Calculated properties

MoPd in No. 51, +4.5% isotropic strain within the (100) plane by EAM (force field) => strain energy Es 40.42 meV/atom, mean in-plane stress σ∥ (positive = tensile) 8.414 GPa
Fe₄PtPdNi₂ in No. 65, at a pressure of 2.5 GPa by HSE06 => magnetization M 1.82 μB/atom
Sc3Cu4 in I4/mmm, -1.6% biaxial strain in the (001) plane by r2SCAN => magnetization M 0.15 μB/atom
C₁₄H₂₆NiO₆ in No. 2 by HSE06 => calculated electronic band gap 4.14 eV